compound	space group	case	method	remark	result
gaseous Ni(allyl)⁻	-	triplet, anion of: (allyl)nickel	B2GP-PLYP-D3(BJ)//ωB97X-D3(BJ)	the singlet is spin-contaminated, so the true gap is probably about twice this	electronic energy of the singlet state with respect to the triplet state 0.18 eV
amorphous multicomponent oxide with In, Ga and Zn cations in a mole ratio of 1:3:2	-	O vacancy (charge +1; the missing O was bonded to 3 Ga; nearest metals Ga at 1.7 Å, Ga at 1.8 Å, Ga at 1.9 Å, Zn at 3.5 Å and Zn at 3.5 Å)	hybrid DFT (HSE06)	not checked against measurements; a learned potential made the glass	energy with respect to the mean of the two adjacent charge states (positive means this state is never stable) 1.51 eV
bare NiSi (010) substrate (Pnma axes, b < a, c)	-	surface Ni atom (bonded to 4 Si, and to Ga of the adsorbate; 0.1 Å above the adsorbate-free surface's top heavy atom) beside reacted GaEt3 (split into C2H5Ga (on Ni) and 2 × C2H5 (on Si)), coverage 0.89 × 10¹⁴ cm⁻²	r2SCAN on r2SCAN+rVV10 geometries	the thin slab distorts; the surface is metastable, as it has a lower form; other products may be lower	ground-state Bader charge of Ni -0.60 e; Bader charge of Ni with the core hole (hole charge included) -0.21 e
amorphous Ga-Zn oxide (Ga:Zn = 2:1)	-	Ga atom (neighbours O at 1.80, 1.82, 1.87 and 1.91 Å; nearest metal Ga at 3.20 Å; 4.25 Å from the defect) at an O vacancy (charge +1; the missing O was bonded to 2 Ga and 1 Zn; nearest metals Zn at 1.9 Å, Ga at 1.9 Å, Ga at 2.5 Å, Ga at 3.1 Å and Ga at 3.2 Å)	LAK on r2SCAN geometries	not checked against measurements; a learned potential made the glass; the isotropic part lacks core polarization; this form is never the stable one in HSE06	Fermi contact term of the ⁶⁹Ga nucleus 53.1 MHz; ⁶⁹Ga principal hyperfine coupling (smallest in magnitude) 49.5 MHz; intermediate-magnitude ⁶⁹Ga A-tensor principal component 49.8 MHz; largest-magnitude ⁶⁹Ga A-tensor principal component 60.1 MHz
bare wurtzite ZnO(10-10)	-	ordered monolayer of the phosphonic acid C4H11O3P (R-PO(OH)2 → RPO3H* + H*, R = butyl, H* on a surface anion), packing density 2.39 molecules/nm², 2 per supercell	optB88-vdW on rev-vdW-DF2 geometries	this kind of calculation missed its lab check; such changes were mostly too negative; protons moved, so the layer isn't quite the equation's product	change in work function after coating, taken as the vacuum-level step with band bending neglected -0.44 eV
B/P co-doped amorphous silica (3 B and 2 P per 14 Si, Si28B6P4O75 supercell)	-	reaction Si-O + NH3 → Si-NH2 + H-O of one molecule with one Si-O bond, transition state for attack on a representative 1.64 Å Si–O bond, attacked Si coordinated by 4 O, leaving O by 2 Si at 128° to that bond	r2SCAN+rVV10	the glass is a bond-switching model	atoms-in-molecules (AIM) charge on the Si undergoing attack 3.22 e; Bader charge on the leaving O atom -1.51 e; AIM charge on the nitrogen atom from the reactant molecule -1.58 e; Bader charge on the transferred H atom 0.63 e
Si0.5Ge0.5(100)-(2×1), with one H on each dimer atom	-	band of the bend of SiH bonded to three Ge (2 modes per cell) at the reacting site before the step Si-H* + SiMe3(NMe2) → Si-SiMe3* + HNMe2, 1.2 nm² cell	r2SCAN+rVV10	not checked against measurements; this method's intensities are noisy on Si and Ge, and weak ones by twofold or more; one random arrangement of the alloy	IR intensity per cell from the dynamic dipole normal to the surface 0.1 km/mol
amorphous InGaZnO4	-	O atom (bonded to 1 Ga and 2 Zn; 3.42 Å from the defect) at interstitial H (charge -1; as H on metal; nearest metals Zn at 1.7 Å, Ga at 1.7 Å, Zn at 2.7 Å, Ga at 3.2 Å and Ga at 3.2 Å)	DFT (r2SCAN)	such values missed their lab check; a learned potential made the glass; usually not the lowest form at this charge	oxygen-17 quadrupolar coupling C_Q 5.40 MHz; quadrupolar asymmetry 0.34
Ir	Fm-3m, cubic	under uniaxial compression along [110], all other stress components relaxed	DFT (r2SCAN)	past the first instability in r2SCAN	elastic strain energy per atom under a compressive strain of 12% 606.2 meV per atom; elastic strain energy per atom under a compressive strain of 14% 876.2 meV per atom; elastic strain energy per atom under a compressive strain of 16% 1207.1 meV per atom; elastic strain energy per atom under a compressive strain of 17.4% 1481.1 meV per atom; elastic strain energy per atom under a compressive strain of 18% 1592.0 meV per atom; elastic strain energy per atom under a compressive strain of 18.5% 1686.8 meV per atom
adsorbate-free anatase TiO2(101)	-	etch step NF3(g) → F (on 1 Ti) + F (on 2 Ti) + NF (on 1 O), which frees NOF (NF3 breaking its N-F bond), 1.16 nm² supercell	ωB97M-V//r2SCAN+rVV10	not checked against measurements	adsorption energy before reaction (negative if bound) -0.43 eV; ΔE from the separated reactants to the product -3.88 eV
amorphous In-Ga-Zn oxide (In:Ga:Zn = 1:2:1)	-	O atom (bonded to 2 In and 1 Ga; 2.40 Å from the defect) at an O vacancy (charge 0; the missing O was bonded to 3 Ga; nearest metals Ga at 1.6 Å, Ga at 1.8 Å, Ga at 2.4 Å, Zn at 2.7 Å and Ga at 3.5 Å)	HSE06 on r2SCAN geometries	such values missed their lab check; a learned potential made the glass	oxygen-17 quadrupolar coupling C_Q 5.09 MHz
amorphous In-Ga-O with In:Ga = 3:1	-	O atom (neighbours In at 2.18 Å (which has 5 O), In at 2.26 Å (6 O), In at 2.27 Å (5 O), In at 2.31 Å (6 O)), quenched, defect-free, sample ID 2, 1 eV broadening applied, energy calibrant: measured ZnO peak	r2SCAN with half a core hole	not checked against measurements; a learned potential made the glass	O K-edge absorption intensity at the top of peak 1 of 3 (as a cross section) 1.15 Mb; X-ray absorption cross-section σ at the 2nd of 3 O K-edge peaks 1.14 Mb; O K-edge XANES peak cross-section (peak 3 of 3) 0.41 Mb
Si2N2O	Cmc21, orthorhombic	defect pair of H at an interstitial site and F at the O position, charge -1, spin 1/2, about Cs symmetry, nucleus: H with 2 Si at 1.76 to 1.77 Å, part of the defect, 1.76 Å from the atom with the most spin	r2SCAN on HSE06 geometries	this charge is never the stable one	isotropic hyperfine constant a of the ¹H nucleus 272 MHz; electron–nuclear dipolar coupling A_dip of ¹H (A∥ = A_iso + 2A_dip) 3.35 MHz; ∫(ρ↑ − ρ↓) dV over the atom's Voronoi cell 0.187 electrons
gas-phase reaction ZnPh2 → ZnPh + Ph	-	-	a collision-limit estimate on ωB97M(2)//PBE0-D3(BJ)	not checked against measurements	upper-bound log10 k(p→∞) at 200 °C, with k in s⁻¹ -19.8; upper-bound log10 k(p→∞) at 300 °C, with k in s⁻¹ -12.9; upper-bound log10 k(p→∞) at 400 °C, with k in s⁻¹ -8.0
third transition state in the aqueous cleavage of the Si-Si bond of Si(SiH3)2(OH)-SiH3 (a cluster model of silicon) by HF	-	4 further explicit waters, etchant at 1 mol/L, associative path; at this point: H transfer	ωB97M-V/SMD//B3LYP-D4	-	partial charge on the central Si from IAO population analysis 1.07 e; IAO atomic charge on the departing Si atom -0.07 e
dissociation of gaseous NiCl2(AsH3) into NiCl2 and AsH3	-	-	B2GP-PLYP-D3(BJ)//ωB97X-D3(BJ)	not checked against measurements	BDE at 0 K 0.70 eV
H2O2 + Si(GeH3)2(SiH3)(SiH2OH) reaction yielding H2O + Si(GeH3)2(SiH3)(OSiH2OH) in water	-	undissociated species, c = 1 mol/L, pure H2O as implicit solvent only	LC-ωPBE-D3(BJ)/SMD//B3LYP-D4	checked against only a few measurements	free-energy change ΔG from reactants to products at 25 °C -489.8 kJ/mol
bare W(110) vs. a-SiO2 (4.1 OH/nm²)	-	initial uptake of HfCl4 after the inhibitor 2,2,6,6-tetramethyl-3,5-heptanedione (enol) (100 Pa; a full layer wherever it stays), precursor partial pressure 10 Pa	transition-state theory on optB88-vdW//r2SCAN+rVV10 (no better than guessing on published processes)	r2SCAN+rVV10 missed its lab check on sticking probabilities; first steps on ideal surfaces, not a film's selectivity; one patch of a glass that a learned potential made; the slab has a lower form; this approach missed its lab check on selectivity; uptake on SiO2 is rough; uptake on W(110) is rough	log10[uptake rate on W(110) / uptake rate on SiO2] at 150 °C -8.0
NiSi2	Fm-3m, cubic	Ge randomly substituted for Si, 9% of Si sites, equivalent to 5.8 per 100 total lattice sites, no thermal vibrations, isotropic average	LDA + Kubo-Greenwood on PBEsol geometries	not checked against measurements; the extrapolation to zero broadening is over 20% unsure	ρ_res 6.6 μΩ-cm; concentration-normalised residual resistivity of the defects 1.1 μΩ cm per % of sites
interstitial H in a stack of monoclinic HfO2(010) between TiN(001) electrodes with 3.7 more O per nm²	-	2.2 Å from the electrode's outer plane at interface 1, 9.4×10¹³ per cm²	DFT (r2SCAN)	one site in one model; only its sign was checked against measurements	electron injection barrier shift (positive = EWF increase) 0.02 eV
InAl7N8	Cm, monoclinic	Si at the N position, ordered-alloy cell, site 2a, Al coordination number 4, mean interatomic distance to these Al atoms 1.94 Å	hybrid DFT (HSE06)	an unsure finite-size correction; the host's gap may be too narrow; not checked against measurements	(5+/+) transition level above the valence band 1.39 eV; (5+/+) transition level below the conduction band 3.16 eV
silanol-terminated SiO2 (α-cristobalite, (101) face) with 4.9 single ≡Si–OH sites per nm²	-	Zr atom (in C11H24N3Zr; bonded to 3 N and 5 C, and to O of the surface) of reacted ZrCp(NMe2)3 (turned into C11H24N3Zr (with H from the slab, on O)), coverage 0.61 × 10¹⁴ cm⁻²	r2SCAN+rVV10	other products may be lower	minimum Zr–N bond length 2.06 Å; length of the longest zirconium–nitrogen bond 2.50 Å; minimum Zr–C bond length 2.51 Å; length of the longest zirconium–carbon bond 2.55 Å; adsorbate–surface Zr–O bond length 2.06 Å; height above the topmost non-hydrogen atom of the adsorbate-free surface 2.1 Å
β-Si3N4	-	defect pair of Mg at the Si position and Hf at the Si position, charge state 0, C1 symmetry	RPBE at r2SCAN's lattice	-	average distance between the defect Mg atom and 3 neighboring N atoms 1.916 Å
amorphous multicomponent oxide with In, Ga and Zn cations in a mole ratio of 5:1:6	-	O atom (neighbours Ga at 1.86 Å (which has 4 O), Zn at 1.99 Å (4 O), Zn at 2.00 Å (5 O), In at 2.42 Å (6 O); 2.08 Å from the defect) at an O vacancy (charge +2; the missing O was bonded to 2 In and 2 Zn; nearest metals Zn at 2.3 Å, In at 2.4 Å, Zn at 2.5 Å, In at 2.6 Å and Zn at 3.0 Å)	r2SCAN with half a core hole	such values missed their lab check; a learned potential made the glass	change in oxygen K-edge X-ray absorption onset energy from that of the same atom without the defect -0.04 eV; O K-edge XANES centroid shift (same atom, with defect minus without) 0.10 eV